PBEsol at r2SCAN's lattice predicts that the (Si(Ga) + Cd(Ga)) complex in zincblende GaP (space group F-43m, #216) (charge 0, Cs symmetry, local vibrational mode: the 3rd highest of 3) has a harmonic wavenumber (64-site cell, one k-point) of 440 cm-1.
HSE06 predicts that the (N(B) + C(B)) complex in h-BN (at the measured lattice, charge 0, C1 symmetry, local vibrational mode: the only one, mainly a stretch of N-C) (remark: may lie within the host's longitudinal optical band) has a harmonic wavenumber of 1651 cm-1.
PBEsol gives the band of the rock of CH3 bonded to N (mixed with the antisymmetric N-C stretch of CH3 bonded to N; the 2nd highest in wavenumber of 3 such; 8 modes per cell) at the reacting site after the step Zn-O-H* + Hf(NMe2)4 → Zn-O-Hf(NMe2)3* + HNMe2 (earlier: ZnMe2 binds at O-H and loses Me as CH4, then H2O replaces the grafted group's Me with OH, releasing CH4) on hydroxylated α-cristobalite SiO2(101) (single silanols, 4.9 OH/nm²) (computational cell 1.6 nm² in area) (remark: such values missed their lab check in r2SCAN+rVV10; the product may have lower forms) a harmonic wavenumber (intensity-weighted mean) of 1079 cm-1.
rev-vdW-DF2 predicts that the band of the symmetric N-C stretch of CH2 bonded to C and N (mixed with the N-Si stretch of SiH2 bonded to N and O; rock of CH3 bonded to C; the lower in wavenumber of 2 such; one mode per cell) at the reacting site before the step O-H* + O-SiH2(NEt2)* → (O)2SiH2* + HNEt2 (earlier: SiH2(NEt2)2 binds at O-H and loses NEt2 as HNEt2) on amorphous InGaZnO4 with 6.9 OH per nm² (1.2 nm² cell) (remark: such values missed their lab check in r2SCAN+rVV10; one small patch, and a learned potential made the glass) has a harmonic wavenumber of 642 cm-1.
PBEsol at r2SCAN's lattice gives the (P(Ge) + Hf(Ge)) complex in α-quartz GeO2 (charge +1, C1 symmetry, local vibrational mode: the 3rd highest of 9, mainly a stretch of O-P) (remark: its lab check passed, but had no case like this) a harmonic wavenumber of 1039 cm-1.
rev-vdW-DF2 predicts that the band of the antisymmetric C-H stretch of CH3 bonded to three Ru (2 modes per cell) at the reacting site after the step GaMe3 → GaMe2* + Me* on clean Ru(0001) (computational cell 1.0 nm² in area) (remark: such values missed their lab check in r2SCAN+rVV10; the product may have lower forms) has a harmonic wavenumber (intensity-weighted mean) of 2763 cm-1.
r2SCAN+rVV10 gives the band of the Si-H stretch of SiH3 bonded to Si (mixed with the Si-H stretch of SiH3 bonded to C; one mode per cell) at the reacting site after the step Si2H6(g) → SiH3* + SiH3* (at the two atoms of one dimer (bare Si and bare C)) on otherwise hydrogen-saturated 2×1 silicon (001) surface (computational cell 2.4 nm² in area) (remark: the product may have lower forms) a harmonic wavenumber of 2203 cm-1, an anharmonic wavenumber (Morse estimate) of 2126 cm-1 and a harmonic wavenumber with D in place of H of 1588 cm-1.
HSE06 at r2SCAN's lattice gives the (N(i) + B(Al)) complex in 2H-AlN (charge +1, Cs symmetry, local vibrational mode: the 2nd highest of 2, mostly of atoms other than the defect's N and B, in a phonon gap) (remark: its lab check passed, but had no case like this; the ground state's spin is unsure) a harmonic wavenumber of 591 cm-1.